First-principles data

When Bi substituting for S in K2SCl6 [C2/m] (1 in 4) is calculated with TASK, the net spin magnetization integrated over the cell is 1 μB and the maximum site-projected spin moment is 0.136 μB. When a fluorine dopant on an oxygen site (F(O)) (site 4 of 4) in triclinic Nb2Cu3O8 [P-1] (1 in 16) is calculated with Hartree-Fock (remark: not the ground state), the net spin magnetization integrated over the cell is 5 μB and the maximum site-projected spin moment is 0.934 μB. When a neutral N interstitial in Ga3AlN3P [Pm] (32-atom cell) is calculated with r²SCAN, the net spin magnetization integrated over the cell is 0.926 μB and the maximum site-projected spin moment is 0.152 μB. We ran PBEsol+D3(BJ) on a neutral H vacancy (site 3 of 5) in InNH5OF4 [P-1] (24-atom cell) and found that its net spin magnetization integrated over the cell is 1 μB and its maximum site-projected spin moment is 0.316 μB. We ran PBEsol on a neutral In vacancy in ScIn2AlN4 [R-3m] (32-atom cell) (remark: doubtful: the moment doesn't fit the electron count, so bands are partly filled on this k-mesh) and found that its net spin magnetization integrated over the cell is 1.68 μB and its maximum site-projected spin moment is 0.157 μB. When As substituting for Al in MnAl [Pm-3m] (1 in 16) is calculated with r2SCAN+rVV10 (remark: doubtful), the net spin magnetization integrated over the cell is 51.33 μB. When a platinum dopant on a silver site (Pt(Ag)) in chalcopyrite silver aluminum sulfide (1 in 8) is calculated with TASK, the net spin magnetization integrated over the cell is 1 μB and the maximum site-projected spin moment is 0.593 μB. We ran DSH on Zn substituting for B in AlBNP [P3m1] (1 in 9) (remark: doubtful) and found that its net spin magnetization integrated over the cell is 0.000 μB and its maximum site-projected spin moment is 0.000 μB. When a neutral carbon monovacancy (V(C)) in monoclinic CsBC4N4 [C2/c] (40-atom cell) is calculated with PBEsol, the net spin magnetization integrated over the cell is 2 μB and the maximum site-projected spin moment is 1.136 μB. We ran HSE06 on a magnesium dopant on a bismuth site (Mg(Bi)) in hexagonal Bi2Ge3O9 [P63/m] (1 in 4) (remark: doubtful) and found that its net spin magnetization integrated over the cell is 1 μB. We ran LDA on a neutral gallium self-interstitial (Ga(i)) in rhombohedral ordered Ga0.375Al0.625P0.875As0.125 [R3m] (48-atom cell) (remark: doubtful) and found that its net spin magnetization integrated over the cell is 0.001 μB and its maximum site-projected spin moment is 0.000 μB. We ran r²SCAN on a tin dopant on a ruthenium site (Sn(Ru)) in B20 RuGe [P213] (1 in 16) (remark: doubtful) and found that its net spin magnetization integrated over the cell is 2 μB and its maximum site-projected spin moment is 0.343 μB. When Cl substituting for O in K4IrO4 [C2/m] (1 in 16) is calculated with PBEsol (remark: doubtful: the cell isn't fully relaxed), the net spin magnetization integrated over the cell is 10.95 μB and the maximum site-projected spin moment is 1.275 μB. When a neutral N vacancy (4-fold site) in RbCaH6N3 [C2/c] (44-atom cell) is calculated with LDA (remark: doubtful), the net spin magnetization integrated over the cell is 0.002 μB and the maximum site-projected spin moment is 0.000 μB. When a phosphorus dopant on a sulfur site (P(S)) (next to 1 Ba and 5 Sr) in orthorhombic ordered Ba0.25Sr0.75S [Cmmm] (1 in 16) is calculated with r²SCAN, the net spin magnetization integrated over the cell is 1 μB. We ran PBEsol on a sodium dopant on a calcium site (Na(Ca)) in orthorhombic CaZrF6 (calcium hexafluorozirconate) [Cmme] (1 in 4) (remark: doubtful: the moment doesn't fit the electron count, so bands are partly filled on this k-mesh) and found that its net spin magnetization integrated over the cell is 0.868 μB and its maximum site-projected spin moment is 0.104 μB. We ran rVV10 on a vanadium dopant on a manganese site in triclinic MnI4 [P-1] (1 in 6) (remark: doubtful: the moment doesn't fit the electron count, so bands are partly filled on this k-mesh) and found that its net spin magnetization integrated over the cell is 16.25 μB and its maximum site-projected spin moment is 3.191 μB. We ran r²SCAN on a neutral O interstitial in CdRhF6 [R-3] (32-atom cell) and found that its net spin magnetization integrated over the cell is 4 μB and its maximum site-projected spin moment is 0.640 μB. When a manganese dopant on an indium site (Mn(In)) in thortveitite-type indium disilicate (1 in 6) is calculated with r²SCAN, the net spin magnetization integrated over the cell is 4 μB and the maximum site-projected spin moment is 3.512 μB. We ran r2SCAN+rVV10 on a neutral yttrium monovacancy (V(Y)) in trigonal Y2SSeH2 [P-3m1] (24-atom cell) (remark: doubtful: the moment doesn't fit the electron count, so bands are partly filled on this k-mesh) and found that its net spin magnetization integrated over the cell is 2.778 μB and its maximum site-projected spin moment is 0.435 μB. When a nitrogen dopant on an oxygen site (N(O)) in orthorhombic BiCaO2I [Cmcm] (1 in 12) is calculated with PBEsol, the net spin magnetization integrated over the cell is 1 μB and the maximum site-projected spin moment is 0.479 μB. We ran HSE06 on a neutral P-on-Ga antisite (site 3 of 6) in InGa6P3Sb4 [Cm] (42-atom cell) (remark: doubtful: the moment doesn't fit the electron count, so bands are partly filled on this k-mesh) and found that its net spin magnetization integrated over the cell is 1 μB and its maximum site-projected spin moment is 0.133 μB. When a neutral boron monovacancy (V(B)) (site 3 of 3) in congolite (iron chlorine boracite) (48-atom cell) is calculated with r2SCAN-L, the net spin magnetization integrated over the cell is 27 μB and the maximum site-projected spin moment is 3.857 μB. When an arsenic dopant on a silicon site (As(Si)) in andalusite (Al2SiO5) (1 in 4) is calculated with mTASK, the net spin magnetization integrated over the cell is 0.996 μB and the maximum site-projected spin moment is 0.249 μB.